First-principles data

r²SCAN on HSE06 geometries gives Mg on Si's site in 3C-SiC (space group F-43m) (3C polytype, charge +1, spin 3/2, about Td symmetry, nucleus: C with 4 Si at 1.88 to 1.89 Å, 2.92 Å from the atom with the most spin, mean of 12 alike) a net unpaired spin inside the atomic Voronoi polyhedron of 0.054 electrons.
r²SCAN on HSE06 geometries gives a Ta–La defect pair (Ta(Hf)–La(Hf)) in monoclinic hafnium dioxide (charge -1, spin 1/2, about C1 symmetry, nucleus: La with 7 O at 2.25 to 2.45 Å, part of the defect, 3.35 Å from the atom with the most spin) a net unpaired spin inside the atomic Voronoi polyhedron of 0.003 electrons.